First-principles data

At the optB86b-vdW on r2SCAN geometries level, lithium impurity atoms dissolved in hafnium diboride (P6/mmm) (chemical potentials bounded by the elemental phases or spontaneous vacancy formation, competing compounds not considered) (remark: the same calculation in r2SCAN missed its lab check; may not be converged with the cell's size; this route is in doubt) shows an equilibrium E_a for Hf-vacancy-assisted diffusion from the ground-state site, Hf-rich of 10.14 eV and an activation energy for Hf-vacancy-mediated diffusion at equilibrium under B-rich conditions, referenced to the most stable site of 7.02 eV.